First-principles data

formula; space group; system; theory; remark; result
zinc-blende GaAs; F-43m; interstitial S, in the lowest form on its migration path; r2SCAN; this method missed its lab check; defect relaxation volume for q = 0 23.9 Å^3
iridium (Ir); Fm-3m; step edge parallel to [001] between (110) terraces, 6-fold coordinated Ir atom (neighbors within 3.25 Å) on the stepped (320) surface with 6.8 Å wide terraces and unreconstructed single-layer steps; PBEsol; -; "outward displacement from the bulk position normal to the vicinal surface -0.18 angstrom; average change from bulk in the lengths of bonds to neighboring atoms -3.1 %; occupied d-band center relative to the Fermi level -2.71 eV"
a-SiO2 with 4.1 F atoms/nm²; -; etch step (*O)2SiF2 + NF3(g) → (*O)SiF3 + *ONF2 (NF3 breaking the Si-O back bond), Si site, starting coordination 2 F (1.56, 1.58 Å) + 2 O (1.60, 1.61 Å), rupture of the 1.61 Å bond, lateral cell area 1.45 nm²; RPBE//r2SCAN+rVV10; "not checked against measurements; one patch of a glass that a learned potential made; one site of one small amorphous model; the surface is metastable, as it has a lower form"; "initial-state adsorption energy Ead (negative for binding) 0.27 eV; ΔE_rxn from isolated reactants to product 0.22 eV; reaction energy at the most favourable site found (product relative to separated reactants) 0.03 eV"
a free-standing (-111) film of 6 cation layers cut from monoclinic (P21/c) HfO2; -; bare, doped with 2 Gd for Hf and 1 O vacancy per 44 Å² cell, dopants in the second cation layer; r2SCAN on r2SCAN+rVV10 geometries; "not checked against measurements; includes a move of the O vacancy to the surface"; "dissolution energy of bixbyite Gd2O3 with displaced host cations forming monoclinic HfO2 0.347 eV per Gd; doping-induced change in the vacuum level difference (dopant-side surface minus opposite surface) -0.33 eV"